First-principles data

With r2SCAN+rVV10, we obtain for Ta2Mo2O11 (C2/m, monoclinic) an enthalpy of formation of -2.54 eV per atom.
Calculations on the (100) surface of NaLa4Rh6Ga6 (Im-3m) with DFT-r2SCAN yield an E_surf of 1.26 J m-2.
Calculations on Ac3O3(BO3) (Cmc2_1, orthorhombic) with DFT-r2SCAN yield an enthalpy of formation of -3.37 eV per atom.
With DFT-r2SCAN, we obtain for Be2Si3CN4 (F222, orthorhombic) a single-particle level of the hole polaron measured from the VBM of 0.61 eV and a self-trapping energy for holes of 0.10 eV.
With DFT-r2SCAN, we obtain for RbV16S4 (Cmmm, orthorhombic) (remark: the magnetic order is undecided) a magnetization M of 0.02 μB per atom.
Calculations on PuO2(SO4) (C2/c) with r2SCAN+rVV10 (remark: the magnetic order is undecided) yield a maximum local moment m_max of 1.61 Bohr magnetons, a magnetisation μ0M of 0.19 T and a ferromagnetic stabilization energy relative to the lowest competing magnetic order of 0.0 meV per magnetic atom.
Calculations on NbCoAl (P4_122, tetragonal) with DFT-r2SCAN yield a cell volume per atom of 14.2 Å3/atom.
With DFT-r2SCAN, we obtain for YCoSi (P4/nmm, tetragonal) (elements: metals) an E_form of the lowest-energy stoichiometric antisite pair of 2.81 eV.
With DFT-r2SCAN, we obtain for Ac2Co (Pnma, orthorhombic) a bulk modulus of 31 GPa.
With DFT-r2SCAN, we obtain for Nb9Rh26Pd9 (Cm, monoclinic) a magnetization M of 0.00 μB per atom.
With DFT-HSE06, we obtain for PbGd2ZrO7 (Imma) a theoretical direct gap Eg^dir of 3.60 eV.
With DFT-r2SCAN, we obtain for AgCu2PS4 (Pmn2_1, orthorhombic) a cell volume per atom of 18.5 Å3/atom.